First-principles data

rhombohedral PtCu6 [R-3] was studied in GGA-PBEsol, where its lowest q = 0 optical phonon frequency ν_opt (minus sign if imaginary) equals 118.8 1/cm.

rhombohedral Sc2AsS [R-3m] was studied in GGA-PBEsol, where its lowest q = 0 optical phonon frequency ν_opt (minus sign if imaginary) equals 191.0 1/cm.

Within MACE-MPA-0 (machine-learned potential), Y2Ni6B [Fm-3m] is found to have a lowest q = 0 optical phonon frequency ν_opt (minus sign if imaginary) of 54.34 1/cm.

Within rVV10, rhombohedral CoO8Cl2 [R-3] is found to have a lowest q = 0 optical phonon frequency ν_opt (minus sign if imaginary) of 103.7 1/cm.

Within GGA-PBEsol, CrTiCN [P4mm] is found to have a lowest q = 0 optical phonon frequency ν_opt (minus sign if imaginary) of 113.1 1/cm.

monoclinic Hf5SSe8Te [Cm] was studied in rVV10, where its lowest q = 0 optical phonon frequency ν_opt (minus sign if imaginary) equals 46.07 1/cm.

monoclinic Bi3SbTe2 [C2/c] was studied in SevenNet-0 (machine-learned potential) (remark: doubtful: it relaxed to a cell whose proportions differ from the given one's by over 8%), where its lowest q = 0 optical phonon frequency ν_opt (minus sign if imaginary) equals -43.31 1/cm.

tetragonal AgZn2AlSe4 [I-42m] was studied in SevenNet-l3i5 (machine-learned potential), where its lowest q = 0 optical phonon frequency ν_opt (minus sign if imaginary) equals 44.65 1/cm.

Within PET-OMAD-S (machine-learned potential), rhombohedral Sn2Ge3SeTe4 [R3m] is found to have a lowest q = 0 optical phonon frequency ν_opt (minus sign if imaginary) of 39.01 1/cm.

Cu2HgIn2S5 [Cm] was studied in MACE-MPA-0 (machine-learned potential), where its lowest q = 0 optical phonon frequency ν_opt (minus sign if imaginary) equals 31.09 1/cm.

tetragonal IrPtNi2Al4 [I4mm] was studied in GGA-PBEsol, where its lowest q = 0 optical phonon frequency ν_opt (minus sign if imaginary) equals 92.76 1/cm.

Within PET-OMAD-S (machine-learned potential), Ta4Mo [I4/m] is found to have a lowest q = 0 optical phonon frequency ν_opt (minus sign if imaginary) of 103.2 1/cm.

hexagonal YAuSi [P-6m2] was studied in SevenNet-0 (machine-learned potential), where its lowest q = 0 optical phonon frequency ν_opt (minus sign if imaginary) equals 62.92 1/cm.

orthorhombic Ga5P3As2 [Imm2] was studied in GGA-PBEsol, where its lowest q = 0 optical phonon frequency ν_opt (minus sign if imaginary) equals 68.61 1/cm.

MgHfIr2 [P4/mmm] was studied in PET-MAD-S 1.6 (machine-learned potential), where its lowest q = 0 optical phonon frequency ν_opt (minus sign if imaginary) equals 116.2 1/cm.

SnGeBi2Se5 [Cm] was studied in GGA-PBEsol, where its lowest q = 0 optical phonon frequency ν_opt (minus sign if imaginary) equals -50.46 1/cm.